{"formula": "amorphous W–Cu (59 at.% W and 41 at.% Cu)", "xc": "r2SCAN", "remark": "a learned potential made the glass", "mass density (ρ) [g/cm3]": 15.41, "average number of nearest neighbors per atom": 12.4, "mean nearest-neighbour bond distance [Å]": 2.741, "formation energy relative to the pure elements [eV per atom]": 0.435}